Compound & Symmetry & Method & Formation energy per atom [eV/atom] \\
\hline
Rb2PbF2Cl2 & I4/mmm & PBEsol & -2.1 \\